{"formula": "aminated monoclinic HfO2(001), with 3.8 bridging NH2 and 3.8 bridging OH per nm²", "case": "reaction Hf(NMe2)4 → HfC8H24N4(H)* (in which the surface's O-H bond parts, with what it took from the surface in brackets; Hf(NMe2)4 = tetrakis(dimethylamido)hafnium), 1.06 nm² cell, gas at 10 Pa", "xc": "transition-state theory on optB88-vdW//r2SCAN+rVV10", "remark": "r2SCAN+rVV10 missed its lab check on sticking probabilities; crowded by its periodic images; the product can fall back, so it assumes a further step that takes 1 s; the slab has a lower form; with estimated vibrations", "log10 of the net rate per site in s⁻¹, ignoring competing reactions (150 °C)": 3.7, "log10 of the net rate per site in s⁻¹, ignoring competing reactions (250 °C)": -0.6, "log10 of the net rate per site in s⁻¹, ignoring competing reactions (350 °C)": -3.7, "log10 of the net rate per site in s⁻¹, ignoring competing reactions (450 °C)": -5.8}